DFT results

crystal	symmetry	system	method	remark	result
Mo3Al	Pm-3n	free-standing 1.18 nm thick (100) film, 9 atomic layers, both faces Al/Mo-terminated, 300 K, current along the less conductive in-plane <100> axis	RPBE on rescaled r2SCAN geometries	not checked against measurements	Sharvin conductance per unit width 8.67 G₀/nm; ballistic conductance per unit cross-sectional area 0.567 ×10¹⁵ S/m²; ratio of ballistic conductance per cross-sectional area to that of the bulk 1.01; (σ/τ)/(σ/τ)_bulk at equal constant τ 0.714
HfO$_{2}$/SiO$_{2}$/strained-Si$_{0.75}$Ge$_{0.25}$(001) stack (Si in-plane lattice parameter)	-	O atom (bonded to 2 Si at 1.65 to 1.66 Å with an angle of 144°; 5.8 Å from the defect's centre; 0.1 Å into the Si0.75Ge0.25 from the Si0.75Ge0.25/SiO2 interface at the channel's upper face) at interstitial H (charge 0; spin moment 1 μB; 1.4 Å into the amorphous SiO2 from the Si0.75Ge0.25/SiO2 interface at the channel's upper face) in a stack	PBEsol ΔSCF on HSE06 geometries	atoms' shifts narrowly missed their lab check; one small model of the interface; the alloy is an ordered stand-in; the mean of any spin-split line; includes this model's interface dipole	O 1s core-electron binding energy (CEBE) minus its mean inside the amorphous SiO$_{2}$ on the channel's top face without the defect -1.03 eV
post-reaction complex of the gas-phase protolysis Rh(NH$_{2}$)$_{2}$F$_{4}$ + NH$_{3}$ → Rh(NH$_{2}$)$_{3}$F$_{3}$ + HF	-	spin quartet	ωB97X-D3(BJ)	-	Rh-F bond length (bond that breaks during the reaction) 3.31 Å; Mayer bond order (MBO) of the Rh–F bond cleaved during the reaction 0.00; H-N bond length (bond that breaks during the reaction) 2.75 Å; Mayer bond order (MBO) of the H–N bond cleaved during the reaction 0.00; r(Rh–N) for the bond made in the reaction 1.93 Å; Mayer bond index of the Rh-N bond that the reaction creates 0.88
IrSi	Pnma, #62	Re interstitial defect	r²SCAN	-	QTAIM atomic charge q(Re) -0.68 e; Re magnetic moment 0 μB; relaxation volume ΔV$_{rel}$ 22.5 Å3; d$_{min}$(Re-Si) 2.31 Å; d$_{min}$(Re-Ir) 2.51 Å
(110)-oriented SrTiO$_{3}$/SrHfO$_{3}$ perovskite superlattice	-	repeating sequence of 2 then 2 cation planes, unstressed cell	HSE06 on r2SCAN+rVV10 geometries	not checked against measurements	relative energy ΔE referenced to 0.5 perovskite SrTiO$_{3}$ and 0.5 perovskite SrHfO$_{3}$ 68.9 meV per formula unit
restructured model of amorphous Si$_{3}$N$_{4}$ containing NH$_{2}$ and NH	-	one impact of a neutral 35 eV Ar atom, θ$_{i}$ = 0°, aim point 0.1 Å off the centre of the largest gap between the top atoms, impact parameters 1.87 Å to H (2.1 Å below the top) and 0.54 Å to N (3.1 Å below the top), T = 0 K	r2SCAN molecular dynamics	the total energy wasn't well conserved; the slab is thin for this impact; one trajectory, not a mean; a learned potential made the glass	final E$_{k}$(remaining atoms) at t = 354 fs 5.68 eV; rise in the system's potential energy when the run ends at 354 fs 8.97 eV; dissipated energy E$_{diss}$ from damping that mimics the surrounding solid (end of run, 354 fs) 19.55 eV
bare wurtzite ZnO(10-10)	-	ordered monolayer of the thiol C6H5F9S (R-SH → RS* + H*, R = 1H,1H,2H,2H-perfluorohexyl, H* on a surface anion), 2.39 molecules/nm², 2 per cell	rev-vdW-DF2	-	number of gauche dihedrals in the tail chains 0 per cell; number of adsorbate–surface bonds averaged over the molecules 2 per molecule; mean bond length between adsorbate S and surface Zn 2.40 Å
Cr atom dissolved interstitially in amorphous Si$_{3}$N$_{4}$	-	midgap Fermi level	r2SCAN+rVV10 on r2SCAN geometries	not checked against measurements; a learned potential made the glass; no lower charge was tried; the guest binds to a flaw of the glass in some cells	energetically favored charge state 0.00 e
CH$_{3}$OH* → CH$_{2}$OH* + H* on Ir(111) already carrying 2.9 × 10¹⁴ PF$_{3}$/cm²	-	slab cell with a surface area of 1.03 nm²	r2SCAN+rVV10//rev-vdW-DF2	not checked against measurements	reaction energy at infinite separation of the adsorbed species -0.27 eV
tetragonal SrTiO3	I4/mcm	Cr on Ti's site, charge 0, spin 1, about C1 symmetry, nucleus: Cr with 6 O at 1.80 to 2.01 Å, part of the defect and with the most spin	HSE	not checked against measurements; some of the distortion may be the host's own	⁵³Cr quadrupole coupling constant 27.8 MHz; asymmetry parameter η 0.20
TiSi$_{2}$	P6$_{2}$22, #180	cleavage along the (01-12) plane, C40, cut across a 0.44 Å spacing, both faces Si-terminated with 1 and 2 Si per cell in the outer layers	r²SCAN	r2SCAN probably overstates the clean faces' magnetism	max. atomic magnetic moment (rigid opening displacement δ = 1.4 Å) 0.53 μB; max. atomic magnetic moment (rigid opening displacement δ = 1.9 Å) 0.66 μB; max. atomic magnetic moment (rigid opening displacement δ = 2.6 Å) 0.73 μB; max. atomic magnetic moment (rigid opening displacement δ = 3.6 Å) 0.74 μB; largest site magnetic moment with the two halves moved rigidly far apart 0.74 μB
hydrogen diffusion along the CSL heterointerface of Cu(111) and Ru(0001)	-	domain matching at 13:12 surface unit cells, 16.1° twist, Ru carrying strains of -2.7% and -2.7%	r²SCAN	this method missed its lab check; an idealized interface	energy penalty for substitutional occupancy by H relative to its most stable state there 0.12 eV; interstitial H energy relative to the most stable H site there 0.00 eV
Ta(110) (clean surface)	-	ordered monolayer of the sulfonic acid C18H38O3S (R-SO3H → RSO3* + ½ H2, R = octadecyl), 4.35 molecules/nm², 1 per cell	optB88-vdW on rev-vdW-DF2 geometries	this kind of calculation missed its lab check; such changes were mostly too negative; noisy by about 0.05 eV; its size may be too small, as electrons can leak through the layer	overlayer-induced change in work function ΔW -3.36 eV
Ge–Ge oxidation in GeH$_{2}$(GeH$_{3}$)–GeH$_{3}$ (Ge cluster model) by HO$_{2}$⁻(aq)	-	etchant conc. 1 M, single-step oxidation, 6 added explicit H₂O	ωB97M-V/SMD//B3LYP-D4	this method missed its lab check; probably too high, as this functional overestimates saddles with a long O-O bond; ωB97M-V's barriers for Ge and SiGe are far above those from measured etch rates	ΔE‡_elec(gas) contribution to ΔG‡ (25 °C) 13.3 kJ/mol; solvation contribution to the Gibbs free energy of activation (implicit solvent, 25 °C) 56.6 kJ/mol; zero-point energy contribution to the Gibbs free energy of activation at 25 °C 3.2 kJ/mol; thermal enthalpy contribution to ΔG‡ at 25 °C 3.9 kJ/mol; −TΔS contribution to ΔG‡ at 25 °C 46.7 kJ/mol
orthorhombic Hf0.5Zr0.5O2(100) on amorphous SiO2	-	Hf atom (bonded to 6 O at 2.06 to 2.30 Å; 2.1 Å from the defect's centre; 4.0 Å into the orthorhombic Hf0.5Zr0.5O2 from the interface) at an O vacancy (charge -2; 4.5 Å into the orthorhombic Hf0.5Zr0.5O2 from the interface) in a stack	r2SCAN ΔSCF on HSE06 geometries	atoms' shifts narrowly missed their lab check; one small model of the interface; the alloy is an ordered stand-in; the frozen core made Hf's shifts 21% too large in test molecules	Hf 4f core-level shift relative to the same atom in the defect-free structure -1.02 eV
a free-standing (112) film of 7 cation layers cut from tetragonal (P42/nmc) HfO2	-	indexed on a 3.6 × 3.6 × 5.2 Å cell, bare	one-shot HSE06 on r2SCAN+rVV10 orbitals and geometries	not checked against measurements; the k-mesh can miss a band edge	average ionization potential of the two surfaces 7.42 eV; EA (average of both surfaces) 1.83 eV
Ru2Al3	I4/mmm	free-standing 0.47 nm diameter [100] nanowire, 4 atoms per repeat, as Al2Ru2	RPBE on rescaled r2SCAN geometries	this method missed its lab check on elements' work functions	WF 3.71 eV
amorphous SiO$_{2}$ surface with OSiMe3 and OH densities of 2.1 and 2.1 nm⁻², respectively	-	O atom (in C2HF3O2; bonded to C, and to Si of the surface) of reacted CF3COOH (turned into C3H4F3O2 (with CH3 from the slab, on Si)), adsorbate coverage of 0.69 per nm²	HSE06 ΔSCF on r2SCAN+rVV10 geometries	its lab check passed, but had no case like this; one small patch, and a learned potential made the glass; the surface is metastable, as it has a lower form; other products may be lower	O 1s binding energy (referenced to the vacuum level of the adsorbate-free surface, calibrated to one measured line) 537.07 eV; ΔE$_{B}$(O 1s) relative to the substrate line -0.47 eV
Si$_{3}$H$_{8}$* → SiH$_{3}$SiH$_{2}$SiH$_{2}$* + H* on Si-terminated PtSi(011) (b < a < c) with 15.8 Si nm⁻² preadsorbed	-	slab cell with a surface area of 1.58 nm²	rev-vdW-DF2	not checked against measurements; the surface itself rearranges; the layer rearranges into a lower form than its reference; an adsorbed state may be short-lived; the search may have missed a lower arrangement of the layer	reaction energy at infinite separation of the adsorbed species -1.36 eV
initially bare (111)-oriented Cu$_{2}$O after a surface uptake of 9.7 × 10¹⁴ HBr/cm²	-	removal of one surface atom as H2O(g), 1.24 nm² slab cell	RPBE//r2SCAN+rVV10	not checked against measurements; a rebuilt layer, which a real surface needn't reach; an upper bound	lowest removal energy found among the sites, with any ligands supplied by the surface 0.43 eV
second transition state in the aqueous cleavage of the Ge-O bond of Ge(OH)F2-OSiH3 (a cluster model of SiGe's oxide) by H2O2 (keeping its O-O bond)	-	3 further explicit waters, etchant at 1 mol/L, associative path; at this point: H transfer	ωB97M-V/SMD//B3LYP-D4	-	Wiberg bond index (WBI) for the Ge-O bond to the departing group 0.69; intrinsic atomic orbital (IAO) charge on the Ge center 1.83 e; leaving O atom charge (IAO) -0.96 e
bare Al(111)	-	reaction BCl3 → BCl2* + Cl* (dissociative adsorption), 1.10 nm² cell	rev-vdW-DF2//r2SCAN+rVV10	r2SCAN+rVV10 missed its lab check on barriers	surface reaction barrier from the adsorbed reactant, E$_{act}$ 0.06 eV; E$_{TS}$ relative to separated reactants -0.55 eV; barrier for the reverse reaction 0.11 eV; energetic span of the reaction path (largest rise from any state to a later one) 0.06 eV
V_N + F near the Si$_{3}$N$_{4}$/Si(001) interface	-	at a depth of 0.3 Å in amorphous Si$_{3}$N$_{4}$ from interface 1	TASK	one site in one model; the defect moves or rebonds away from this site; includes a wider rearrangement of the stack; the same calculation in HSE06 missed its lab check	(+2/+1) charge transition level above the Si VBM 0.02 eV
displacement of 2 H$_{2}$O from aqueous [Pb(C$_{6}$H$_{4}$O$_{2}$)(H$_{2}$O)$_{2}$] by C$_{6}$H$_{4}$O$_{2}$²⁻ to form [Pb(C$_{6}$H$_{4}$O$_{2}$)$_{2}$]²⁻	-	ligand, in any protonation state: catecholate	ωB97M-V/SMD//B3LYP-D4 with no outer waters	this method missed its lab check; the method's mean absolute error on like measurements is 9.3 log units	base-10 logarithm of the binding constant K at 25 °C 14.3; standard molar Gibbs energy of reaction at 25 °C -81.4 kJ/mol
ordered Ga$_{0.125}$Al$_{0.875}$N	Cm, #8	Au interstitial defect, ordered alloy, elemental reference states for all atomic chemical potentials	HSE	a lower state may be missing; not checked against measurements	defect formation energy with E$_{F}$ halfway between the VBM and CBM 8.19 eV; defect charge state q (E$_{F}$ at midgap) 1 e; ΔE$_{f}$(q = +1) with the Fermi energy at the VBM 5.58 eV
Si(100)-(2×1), with one F on each dimer atom	-	N atom (bonded to 2 C and Sn; one of 3 alike) of intact adsorbed Sn(NMe2)4, coverage 0.85 per nm²	r2SCAN+rVV10	at best metastable, as a reacted form is lower	min. N-C bond distance 1.45 Å; longest N–C bond length 1.46 Å; d(N–Sn) 2.01 Å; z coordinate relative to the highest non-hydrogen atom of the slab without adsorbate 2.6 Å
CHCHCHCCH adspecies on the Al termination of NiAl(100)	-	-	rev-vdW-DF2	-	shortest C–Al bond length between adsorbate and surface 2.09 Å; longest carbon-hydrogen bond length in the adsorbate 1.11 Å; maximum C–C bond distance in the adsorbate 1.48 Å
amorphous In-Ga-Zn oxide (In:Ga:Zn = 1:4:1)	-	O atom (bonded to 3 Ga; 2.94 Å from the defect) at an O vacancy holding one H (charge +1; as H on metal; the missing O was bonded to 3 Ga; nearest metals Ga at 1.7 Å, Ga at 1.9 Å, Ga at 2.4 Å, Ga at 3.6 Å and Ga at 3.8 Å)	r²SCAN	such values missed their lab check; a learned potential made the glass	NQCC C_Q for ¹⁷O 4.12 MHz; electric field gradient asymmetry parameter 0.79
diffusion of the O self-interstitial along the Σ13 (510)[001] symmetric tilt grain boundary in rock-salt MgO	-	q = 0	GGA-PBEsol	the same calculation in r2SCAN missed its lab check	ΔE$_{m}$ ([1-50]) 2.50 eV
amorphous indium gallium zinc oxide with an atomic ratio of In:Ga:Zn = 1:3:2	-	Zn atom (bonded to 4 O; 3.81 Å from the defect) (the lower in coupling of 2 such) at an O vacancy (charge 0; the missing O was bonded to 2 Ga and 1 Zn; nearest metals Ga at 1.5 Å, Ga at 1.6 Å, Zn at 1.9 Å, Ga at 3.5 Å and Zn at 3.5 Å)	HSE06 on r2SCAN geometries	such values missed their lab check; a learned potential made the glass	nuclear quadrupole coupling constant C_Q of ⁶⁷Zn -27.8 MHz
zircon-type HfSiO$_{4}$	-	pair made of an Al-on-Si substitution and a Ti-on-Hf substitution, charge +1, spin 1, about C1 symmetry, nucleus: Ti with 8 O at 1.94 to 2.35 Å, part of the defect, 4.49 Å from the atom with the most spin	HSE	transition-metal guests' couplings missed their lab check; the orbital term is left out, and may be large	dipolar hyperfine constant T for ⁴⁷Ti (A∥ = a$_{iso}$ + 2T) 0.12 MHz
a parallel bilayer of GaSe with its upper layer shifted 5/12 of the cell's long diagonal from AbbA AbbA stacking	-	at -4% biaxial strain, sites lettered from the bottom, anions in capitals, AbbA BccB is at 1/3	r2SCAN+rVV10	not checked against measurements	energy difference ΔE from the AbbA BccB stacking order 6.16 meV per unit cell; distance from the top atomic plane of the lower layer to the bottom atomic plane of the upper layer 3.429 Å; dipole potential step (upper vacuum relative to lower vacuum) -9.5 mV